Simulation summary

Q: What does r2SCAN+rVV10 give for a Ti atom (bonded to 4 F) of gaseous titanium tetrafluoride (TiF4) (isolated molecule)?
A: The Ti–F bond length is 1.75 Å.